Computed values

| crystal | symmetry | case | method | remark | result |
|---|---|---|---|---|---|
| amorphous InGaZnO4 of low density (5.24 g/cm³) | - | O atom (bonded to 3 In and 1 Zn; 2.71 Å from the defect) at an O vacancy holding one H (charge -1; as H on metal; the missing O was bonded to 2 In and 2 Zn; nearest metals In at 1.5 Å, In at 2.1 Å, Zn at 2.5 Å, Zn at 2.6 Å and Ga at 3.9 Å) | HSE06 on r²SCAN geometries | such values missed their lab check; a learned potential made the glass; metals trap two of the electrons, and in HSE06 such forms are almost never as stable as charge +1 | ¹⁷O C_Q -2.51 MHz |
| gas-phase reaction Co(MeCp)(C4H6) → Co(MeCp) + butadiene | - | C4H6: butadiene | a collision-limit estimate on CCSD(T)//PBE0-D3(BJ) | not checked against measurements; a large T1 diagnostic; the program warned about an electronic state | log10(k∞,max/s⁻¹) at 200 °C -15.9; log10(k∞,max/s⁻¹) at 300 °C -9.5; log10(k∞,max/s⁻¹) at 400 °C -5.0 |
| 4H-SiC | P63mc | As on Si's site next to interstitial O, 4H polytype, charge +1, on the Si site with 4 C at 1.88 to 1.89 Å and the C site with 4 Si at 1.88 to 1.90 Å, atom: O with 1 C at 1.38 Å and 2 Si at 1.60 to 2.05 Å, part of the defect | r²SCAN ΔSCF | such values missed their lab check | O 1s core-level binding energy shift relative to substitutional O on the C site in charge state +2 -1.66 eV; initial-state contribution to the O 1s core-level shift relative to substitutional O on the C site in charge state +2 -2.55 eV; final-state contribution to the O 1s core-level shift relative to O on the C site in charge state +2 0.89 eV |
| SiO2 (amorphous, 4.1 surface OH per nm²) | - | C atom (in C12H14Hf; bonded to 3 H and C; one of 2 alike) of the adsorbed product of the step O-H* + O-Hf(MeCp)2(OMe)* → (O)2Hf(MeCp)2* + MeOH (earlier: Hf(MeCp)2Me(OMe) binds at O-H and loses Me as CH4), at a coverage of 0.69/nm² | r²SCAN ΔSCF on r²SCAN+rVV10 geometries | not checked against measurements; one small patch, and a learned potential made the glass; the surface is metastable, as it has a lower form; the product may have lower forms | core-level C 1s binding-energy shift (relative to C bonded to 3 H and C in gaseous Hf(MeCp)2Me(OMe)) 0.22 eV; initial-state part of the C 1s shift (relative to C bonded to 3 H and C in gaseous Hf(MeCp)2Me(OMe)) 0.76 eV; final-state (screening) part of the C 1s shift (relative to C bonded to 3 H and C in gaseous Hf(MeCp)2Me(OMe)) -0.54 eV |
| the reaction CH3C(O)CHC(CH2)O* → CH3CCHC(CH2)O* + O* on Mo(321) | - | - | harmonic transition-state theory on r²SCAN+rVV10//rev-vdW-DF2 | the same calculation in rev-vdW-DF2 missed its lab check on barriers | log₁₀ of the forward rate constant k_f (s⁻¹) at 200 °C 6.2; log₁₀ of the forward rate constant k_f (s⁻¹) at 300 °C 7.4; log₁₀ of the forward rate constant k_f (s⁻¹) at 400 °C 8.2; common logarithm of the rate constant of the back reaction in s⁻¹ per site, at 300 °C and unit coverages -5.4 |
| gaseous ClO3F⁺ | - | doublet, cation of: fluorotrioxochlorine | ωB97X-D3(BJ) | - | shortest centre–ligand Cl–O bond distance 1.380 Å; maximum centre-to-ligand Cl–O distance 1.500 Å; d(Cl–F) 1.534 Å; smallest fluorine–chlorine–oxygen angle 103 °; maximum F–Cl–O valence angle 107 °; smallest angle subtended at chlorine by two bonded oxygen atoms 108 ° |
| m-HfO2 (110) slab in vacuum (P21/c, 8 cation layers) | - | bare surfaces | LDA on r²SCAN+rVV10 geometries | not checked against measurements | surface energy γ (mean of both faces) 1.72 J m⁻²; excess energy over the monoclinic bulk crystal (space group P21/c) 507.9 meV per cation; absolute vacuum-level difference between the two surfaces 0.00 eV |
| Si | - | As–C defect pair (As_Si–C_i), lowest formation energy configuration for each q | DD-r²SCAN | - | relaxation volume for q = -1, E_F at the VBM 6.9 Å³; relaxation volume (charge state -1, electron reservoir at the CBM) 9.6 Å³; lowest (most negative or least positive) strain derivative of the formation energy among defect orientations, (001) biaxial tension, charge state -1, Fermi level at the valence band maximum -158 meV/%; max. slope of formation energy vs. (001) biaxial tensile strain across orientational variants of the defect, q = -1, E_F = VBM 153 meV/%; lowest slope of formation energy vs. tensile strain among defect orientations, uniaxial stress along [110], charge -1, Fermi level at the valence band maximum -92 meV/%; maximum strain derivative of the defect formation energy over orientations, uniaxial tension along [110], charge state -1, Fermi level at the VBM 109 meV/% |